{"compound": "a-GaZnO (Ga:Zn = 2:1)", "system": "O atom (bonded to 3 Ga; 3.32 Å from the defect) at an O vacancy holding one H (charge +1; as H on metal; the missing O was bonded to 2 Ga and 2 Zn; nearest metals Ga at 2.2 Å, Zn at 2.4 Å, Ga at 2.4 Å, Zn at 2.6 Å and Ga at 3.5 Å)", "method": "r²SCAN", "remark": "such values missed their lab check; a learned potential made the glass", "¹⁷O NMR quadrupolar coupling parameter C_Q [MHz]": 5.56, "quadrupole asymmetry parameter η": 0.15}
{"compound": "a-InGaO (In:Ga = 1:5)", "system": "O atom (bonded to 3 Ga; 3.58 Å from the defect) at an O vacancy holding one H (charge -1; as H on metal; the missing O was bonded to 1 In and 2 Ga; nearest metals Ga at 1.7 Å, In at 1.9 Å, Ga at 2.1 Å, Ga at 3.1 Å and Ga at 3.6 Å)", "method": "LAK on r2SCAN geometries", "remark": "such values missed their lab check; a learned potential made the glass; metals trap two of the electrons, and in HSE06 such forms are almost never as stable as charge +1", "¹⁷O NMR quadrupolar coupling parameter C_Q [MHz]": 5.36}
{"compound": "a-InGaO (In:Ga = 2:1)", "system": "O atom (bonded to 3 In and 1 Ga; 3.83 Å from the defect) at interstitial H (charge +1; as a hydroxyl; nearest metals Ga at 2.4 Å, Ga at 2.4 Å, Ga at 2.4 Å, In at 2.8 Å and In at 2.9 Å)", "method": "HSE06 on r2SCAN geometries", "remark": "such values missed their lab check; a learned potential made the glass", "¹⁷O NMR quadrupolar coupling parameter C_Q [MHz]": 3.27}
{"compound": "a-InZnO (In:Zn = 2:1)", "system": "O atom (bonded to 2 In and 2 Zn at 1.95 to 2.18 Å), defect-free, quenched sample 7", "method": "r2SCAN with semicore states", "remark": "such values missed their lab check; a learned potential made the glass", "¹⁷O NMR quadrupolar coupling parameter C_Q [MHz]": 3.01}
{"compound": "amorphous In2O3", "system": "O atom (bonded to 3 In; to 4 In without the defect; 2.95 Å from the defect) at interstitial H (charge -1; as a hydroxyl; nearest metals In at 2.6 Å, In at 2.7 Å, In at 2.7 Å, In at 2.8 Å and In at 2.9 Å)", "method": "r²SCAN", "remark": "such values missed their lab check; a learned potential made the glass; it may ionize in a larger cell; metals trap two of the electrons, and in HSE06 such forms are almost never as stable as charge +1; includes a lasting rearrangement of the glass", "¹⁷O NMR quadrupolar coupling parameter C_Q [MHz]": 5.10, "quadrupole asymmetry parameter η": 0.24}
{"compound": "amorphous indium gallium zinc oxide with an atomic ratio of In:Ga:Zn = 3:2:1", "system": "O atom (bonded to 1 In, 1 Ga and 2 Zn; 3.10 Å from the defect) at interstitial H (charge +1; as a hydroxyl; nearest metals Ga at 2.2 Å, Ga at 2.4 Å, Zn at 2.5 Å, In at 3.0 Å and In at 3.0 Å)", "method": "r²SCAN", "remark": "such values missed their lab check; a learned potential made the glass", "¹⁷O NMR quadrupolar coupling parameter C_Q [MHz]": -4.45, "quadrupole asymmetry parameter η": 0.10}
{"compound": "amorphous In-Ga-Zn oxide (In:Ga:Zn = 2:3:1)", "system": "O atom (bonded to 2 In and 1 Ga; 3.25 Å from the defect) at an O vacancy holding one H (charge +1; as H on metal; the missing O was bonded to 1 In, 1 Ga and 1 Zn; nearest metals In at 1.7 Å, Zn at 2.1 Å, Ga at 2.4 Å, In at 3.2 Å and In at 3.4 Å)", "method": "LAK on r2SCAN geometries", "remark": "such values missed their lab check; a learned potential made the glass; includes a lasting rearrangement of the glass", "¹⁷O NMR quadrupolar coupling parameter C_Q [MHz]": 3.38}
{"compound": "amorphous Ga-Zn oxide (Ga:Zn = 5:1)", "system": "O atom (bonded to 2 Ga and 1 Zn; 3.43 Å from the defect) at an O vacancy holding two H (charge +2; as one H on metal and a hydroxyl; the missing O was bonded to 2 Ga and 1 Zn; nearest metals Ga at 1.8 Å, Ga at 2.1 Å, Zn at 2.5 Å, Ga at 2.9 Å and Ga at 3.1 Å)", "method": "HSE06 on r2SCAN geometries", "remark": "such values missed their lab check; a learned potential made the glass", "¹⁷O NMR quadrupolar coupling parameter C_Q [MHz]": -5.74}
{"compound": "Ga₂O₃ in the amorphous state", "system": "O atom (bonded to 3 Ga; 3.85 Å from the defect) at an O vacancy holding two H (charge +2; as one H on metal and a hydroxyl; the missing O was bonded to 3 Ga; nearest metals Ga at 1.9 Å, Ga at 2.3 Å, Ga at 2.5 Å, Ga at 2.7 Å and Ga at 2.9 Å)", "method": "r²SCAN", "remark": "such values missed their lab check; a learned potential made the glass", "¹⁷O NMR quadrupolar coupling parameter C_Q [MHz]": 3.68, "quadrupole asymmetry parameter η": 0.27}
{"compound": "a-InGaO (In:Ga = 1:2)", "system": "O atom (bonded to 1 In and 2 Ga; 2.63 Å from the defect) at interstitial H (charge -1; as a hydroxyl; nearest metals Ga at 2.5 Å, Ga at 2.5 Å, Ga at 2.5 Å, Ga at 2.6 Å and In at 2.8 Å)", "method": "LAK on r2SCAN geometries", "remark": "such values missed their lab check; a learned potential made the glass; metals trap two of the electrons, and in HSE06 such forms are almost never as stable as charge +1; includes a lasting rearrangement of the glass", "¹⁷O NMR quadrupolar coupling parameter C_Q [MHz]": 3.48}
{"compound": "a-GaZnO (Ga:Zn = 1:1)", "system": "O atom (bonded to 2 Ga and 2 Zn; 3.21 Å from the defect) at an O vacancy (charge 0; the missing O was bonded to 2 Ga and 1 Zn; nearest metals Ga at 1.6 Å, Zn at 1.7 Å, Ga at 2.8 Å, Zn at 3.0 Å and Ga at 3.2 Å)", "method": "r²SCAN", "remark": "such values missed their lab check; a learned potential made the glass", "¹⁷O NMR quadrupolar coupling parameter C_Q [MHz]": 3.95, "quadrupole asymmetry parameter η": 0.80}
{"compound": "amorphous indium gallium zinc oxide with an atomic ratio of In:Ga:Zn = 2:1:3", "system": "O atom (bonded to 2 In, 1 Ga and 1 Zn at 1.92 to 2.19 Å), defect-free, quenched sample 3", "method": "LAK on r2SCAN geometries", "remark": "such values missed their lab check; a learned potential made the glass", "¹⁷O NMR quadrupolar coupling parameter C_Q [MHz]": 1.10}
{"compound": "amorphous In-Ga-Zn oxide (In:Ga:Zn = 1:4:1)", "system": "O atom (bonded to 3 Ga; 3.29 Å from the defect) at an O vacancy (charge 0; the missing O was bonded to 1 In, 1 Ga and 1 Zn; nearest metals Ga at 1.5 Å, In at 1.6 Å, Zn at 2.2 Å, Ga at 3.3 Å and Ga at 3.6 Å)", "method": "r²SCAN", "remark": "such values missed their lab check; a learned potential made the glass", "¹⁷O NMR quadrupolar coupling parameter C_Q [MHz]": 4.37, "quadrupole asymmetry parameter η": 0.51}
{"compound": "amorphous Ga-Zn oxide (Ga:Zn = 1:5)", "system": "O atom (bonded to 1 Ga and 3 Zn; 2.86 Å from the defect) at interstitial H (charge +1; as a hydroxyl; nearest metals Ga at 2.5 Å, Zn at 2.6 Å, Zn at 2.9 Å, Zn at 2.9 Å and Zn at 3.0 Å)", "method": "r²SCAN", "remark": "such values missed their lab check; a learned potential made the glass", "¹⁷O NMR quadrupolar coupling parameter C_Q [MHz]": 1.71, "quadrupole asymmetry parameter η": 0.30}